DFT results

Compound, Symmetry, Theory, Shear modulus [GPa], Young's modulus [GPa]
K2 Mn1 Te2, "Ibam, no. 72", r²SCAN+rVV10, 8, 22